Calculated properties

* one Cs atom on a free-standing octahedral (1T) ZrS2 monolayer missing one S atom from its upper face, where it lands from below: r²SCAN+rVV10 (remark: the spin state depends on the k-mesh) Hirshfeld atomic spin moment, Cs 0.00 Bohr magnetons, total spin moment of the cell 1 Bohr magnetons